DFT results

Sr2MoO4 (Immm), Sr 3d5/2 core level / HSE06 hybrid DFT (remark: The crystal has few states at the Fermi level, so the lifted electron may raise that level in the supercell, and the energy with it. In r2SCAN such crystals' lines lay up to 0.8 eV above those with the electron taken out) / core-electron binding energy (CEBE) measured from the Fermi level 132.40 eV
O16 Ru7 Ti1 (Immm), Ti 2p XPS peak, reference: titanium, in space group 194 / r2SCAN meta-GGA / core-electron binding energy (CEBE) measured from the Fermi level 455.40 eV / core-level shift (CLS) 1.60 eV / ΔBE (initial-state contribution) 1.44 eV / screening contribution to the core-level shift 0.16 eV
S4 Sb1 Sc6 (Cmcm), S 2p XPS peak, reference: 2H-TaS2, in space group 194 / r2SCAN meta-GGA / core-electron binding energy (CEBE) measured from the Fermi level 163.10 eV / core-level shift (CLS) 2.29 eV / ΔBE (initial-state contribution) 1.99 eV / screening contribution to the core-level shift 0.30 eV
cubic SrNbO3, Sr 3d5/2 XPS peak / HSE06 hybrid DFT / core-electron binding energy (CEBE) measured from the Fermi level 134.19 eV
Ca1 Mn3 O12 V4 (C2/m), Ca 2p XPS peak, reference: calcium, in space group 225 / r2SCAN meta-GGA / core-electron binding energy (CEBE) measured from the Fermi level 346.30 eV / core-level shift (CLS) 0.10 eV / ΔBE (initial-state contribution) -1.60 eV / screening contribution to the core-level shift 1.70 eV
MAB phase Mn2AlB2, Al 2p XPS peak, reference: aluminium, in space group 225 / r2SCAN meta-GGA / core-electron binding energy (CEBE) measured from the Fermi level 72.42 eV / core-level shift (CLS) -0.28 eV / ΔBE (initial-state contribution) -0.71 eV / screening contribution to the core-level shift 0.43 eV
LaPd4CuIn2 (R-3m), Pd 3d core level, reference: palladium, in space group 225 / r2SCAN meta-GGA / core-electron binding energy (CEBE) measured from the Fermi level 336.29 eV / core-level shift (CLS) 1.21 eV / ΔBE (initial-state contribution) 0.49 eV / screening contribution to the core-level shift 0.72 eV
Se2 Zr9 (I41/amd), Zr 3d XPS peak, reference: zirconium, in space group 194 / r2SCAN meta-GGA / core-electron binding energy (CEBE) measured from the Fermi level 178.70 eV / core-level shift (CLS) -0.10 eV / ΔBE (initial-state contribution) -0.08 eV / screening contribution to the core-level shift -0.01 eV
Mo1 N4 Ti3 (Pm-3m), Ti 2p XPS peak, reference: titanium, in space group 194 / r2SCAN meta-GGA / core-electron binding energy (CEBE) measured from the Fermi level 454.77 eV / core-level shift (CLS) 0.97 eV / ΔBE (initial-state contribution) 1.12 eV / screening contribution to the core-level shift -0.15 eV
Zr3Al3C5 (P63/mmc), Al 2p core level, reference: aluminium, in space group 225 / r2SCAN meta-GGA / core-electron binding energy (CEBE) measured from the Fermi level 72.94 eV / core-level shift (CLS) 0.24 eV / ΔBE (initial-state contribution) -0.68 eV / screening contribution to the core-level shift 0.93 eV
MoTe2 (P21/m), Te 3d core level, reference: NiTe2, in space group 164 / r2SCAN meta-GGA / core-electron binding energy (CEBE) measured from the Fermi level 572.52 eV / core-level shift (CLS) -0.10 eV / ΔBE (initial-state contribution) -0.51 eV / screening contribution to the core-level shift 0.41 eV
Pd1 Sn3 (Cmce), Pd 3d XPS peak, reference: palladium, in space group 225 / r2SCAN meta-GGA / core-electron binding energy (CEBE) measured from the Fermi level 336.89 eV / core-level shift (CLS) 1.81 eV / ΔBE (initial-state contribution) 1.17 eV / screening contribution to the core-level shift 0.65 eV